Simulation summary

With transition-state theory on r²SCAN+rVV10, we obtain for the reaction O-[C5H13O2Si]* + HfI4 → O-HfI3* + [C5H13O2Si]I at a full inhibitor layer of trimethoxy(propyl)silane (bound by Si(nPr)(OMe)3 + H* → SiC5H13O2* + CH4O; 2.8 per nm²), less one molecule per cell, on amorphous SiO2 with 4.1×10¹⁴ OH/cm² (10 Pa gas pressure, 1.45 nm² cell) (remark: not checked against measurements; one patch of a glass that a learned potential made; the slab has a lower form; with estimated vibrations) a log10(net TOF / s⁻¹) at 150 °C, without competing reactions of -13.7, a log10(net TOF / s⁻¹) at 250 °C, without competing reactions of -9.1 and a log10(net TOF / s⁻¹) at 350 °C, without competing reactions of -7.7.